Simulation summary

## Sc3Ni7P4 (C2/m), neutral Ni vacancy defect (site 1 of 4), 28-atom supercell
HSEsol results
D(E) averaged from about 0.4 eV below to about 0.4 eV above EF: 0.404 states/eV per atom

## Ta4NbMo3 (Pmmm)
BEEF-vdW results
D(E) averaged from about 0.4 eV below to about 0.4 eV above EF: 0.961 states/eV per atom